First-principles data

Q: What does DFT-HSE06 give for ScAg₂InO₄ [P3̄m1, No. 164]?
A: The computed lowest direct band-gap energy E_dir is 3.127 eV.

Task: estimate the HISS result for WS3 [Imma].
Answer: near-Fermi-level density of states (DOS, window half-width ≈ 0.4 eV) 0.408 states/eV per atom and maximum zone-centre phonon frequency ω_max of the modelled cell 511.4 cm⁻¹

Task: estimate the DFT-PBEsol result for TiNb₃Al₄ [Pm, No. 6].
Answer: volume per atom 16 Å^3/atom

Q: What does r2SCAN+rVV10 give for Mn2FeIn [F-43m] (remark: not the ground state)?
A: The near-Fermi-level density of states (DOS, window half-width ≈ 0.2 eV) is 1.030 states/eV per atom, the average Fermi velocity is 2.937 10⁵ m/s, the spin polarisation near the Fermi level is -67.67 % and the largest local magnetic moment (spin contribution) is 3.815 Bohr magnetons.

Task: estimate the DFT-r2SCAN result for Al₃SbS₄Se₂ [Cm, No. 8].
Answer: lowest ω_opt(Γ) (< 0 if imaginary) 45.55 cm⁻¹

Q: What does rVV10 give for Y₂Sc₂CAs₂ [I4/mmm, No. 139]?
A: The computed VBM–CBM gap is 0.0 eV.

Q: What does DFT-HSE06 give for Ta₂CoAl₃ [R3̄m, No. 166] (pressurized to 2.5 GPa)?
A: The near-Fermi-level density of states (DOS, window half-width ≈ 0.2 eV) is 0.501 states/eV per atom.

Task: estimate the DFT-r2SCAN result for Zn₆TiO₈ [Fm3̄m, No. 225].
Answer: electron effective mass 0.27 mₑ

Q: What does r2SCAN+SOC give for YTiSb [P4/nmm, No. 129]?
A: The near-Fermi-level density of states (DOS, window half-width ≈ 0.2 eV) is 0.912 states/eV per atom.

Task: estimate the DFT-r2SCAN result for LiCa₂AgF₆ [R3, No. 146] (remark: without LO-TO splitting).
Answer: maximum zone-center phonon frequency (no LO-TO splitting) 423 cm⁻¹

Task: estimate the DFT-r2SCAN result for SrCu₂O₃ [Pmmn, No. 59] ([001] axis strained by -1.5%, remaining dimensions unchanged) (remark: doubtful: the result may have an error that comes from the set-up or the analysis).
Answer: lowest ω_opt(Γ) (< 0 if imaginary) 126.8 cm⁻¹

Q: What does PET-MAD-S 1.6 (machine-learned potential) give for KGaPH [P3m1, No. 156] (remark: without LO-TO splitting)?
A: The maximum zone-center phonon frequency (no LO-TO splitting) is 1596 cm⁻¹.

Q: What does r2SCAN+rVV10 give for Cs₄AuCuAs₂ [C2/m, No. 12] (+1.5% uniaxial deformation along [100])?
A: The strain energy per atom is 0.490 meV atom⁻¹ and the applied uniaxial stress (σ > 0 for tension) is 0.302 GPa.

Q: What does DFT-HSE06 give for barium triselenide [Pc, No. 7] (remark: doubtful: it relaxed to a cell whose proportions differ from the given one's by over 8%)?
A: The electron effective mass is 0.60 mₑ.

Task: estimate the DFT-HSE06 result for Ni2Te [Cmcm].
Answer: computed VBM–CBM gap 0.0 eV

Task: estimate the DFT-HSE06 result for IrPt [Pmma, No. 51].
Answer: computed VBM–CBM gap 0.0 eV

Task: estimate the RPA@r2SCAN result for cadmium silicon phosphide [I4̄2d, No. 122].
Answer: ΔEf -0.3 eV per atom
In the lab, it shows a formation enthalpy of -108.8 kJ/mol, or -0.2819 eV/atom.

Q: What does r2SCANh give for Ca₅VO₆ [C2/m, No. 12] (+2% uniaxial deformation along [010]) (remark: not the ground state)?
A: The volume per atom is 13 Å^3/atom.

Q: What does DFT-HSE06 give for Sc₂TeSe₃ [P1, No. 1]?
A: The computed lowest direct band-gap energy E_dir is 1.210 eV.

Q: What does DFT-HSE06 give for CoCu7 [Fmmm]?
A: The ΔEf is 0.0 eV per atom.

Q: What does PET-OMat-S (machine-learned potential) give for NaAg₂GaCl₆ [R3, No. 146]?
A: The bulk modulus is 28 GPa.

Task: estimate the WC result for HfCuGe [P6₃/mmc, No. 194].
Answer: near-Fermi-level density of states (DOS, window half-width ≈ 0.2 eV) 0.355 states/eV per atom

Q: What does DFT-HSE06 give for Sr₂ZnO₂Cl₂ [I4/mmm, No. 139]?
A: The computed lowest direct band-gap energy E_dir is 5.086 eV and the direction-averaged hole mass mh (harmonic mean) is 0.690 mₑ.

Task: estimate the DFT-PBEsol result for Li₄ZnN₂ [R3̄m, No. 166].
Answer: direction-averaged hole mass mh (harmonic mean) 1.185 mₑ, VRH shear modulus G 46.47 GPa, E_Hill 113.8 GPa, C11 126.3 GPa and C12 24.91 GPa

Task: estimate the MS-PBEl result for Ba₄Sc₄As₃P [I4mm, No. 107] (remark: doubtful: it includes the strain energy of another functional's geometry).
Answer: ΔEf -1.0 eV per atom

Task: estimate the SevenNet-0 (machine-learned potential) result for SrBaSi [P42/mmc].
Answer: lowest ω_opt(Γ) (< 0 if imaginary) 23.37 cm⁻¹

Q: What does HISS+SOC give for LiGaSe2 [I-42d]?
A: The Debye temperature derived from elastic moduli is 260.1 K.

Task: estimate the PET-OMAD-S (machine-learned potential) result for Mo2Si [I4/mcm].
Answer: volume per atom 14 Å^3/atom

Task: estimate the MACE-MPA-0 (machine-learned potential) result for Ba₂Au₄ZnGaIn₂ [C222, No. 21] ((001) plane strained biaxially by -1%).
Answer: lowest ω_opt(Γ) (< 0 if imaginary) 26.31 cm⁻¹

Q: What does TPSS give for Cs2KYCl6 [Fm-3m]?
A: The ΔEf is -2.2 eV per atom.

Task: estimate the DFT-PBEsol result for zinc silicon nitride [R3̄m, No. 166].
Answer: birefringence (ne − no) 0.160

Q: What does rev-vdW-DF2 give for HfSeH₂ [R3̄m, No. 166] ((0001) plane strained biaxially by -3%)?
A: The strain energy per atom is 19.51 meV atom⁻¹ and the mean in-plane stress (negative in compression) is -8.575 GPa.